{"compound": "NiAg4Cu2", "space_group": "I4/mmm", "method": "HSE06", "density of electronic states g(E) within roughly 0.2 eV on either side of the Fermi level [states/eV per atom]": 0.259}